ScIBr₂ in C2/m was studied in DFT-HSE06, where its computed smallest direct band-gap energy Eg,dir equals 3.72 eV. NaAcS₂ in P6₃/mmc was studied in HSEsol, where its computed smallest direct band-gap energy Eg,dir equals 3.40 eV, its ρ equals 4.74 g/cm3 and its E_compound − E_competing phases equals 40 meV/atom.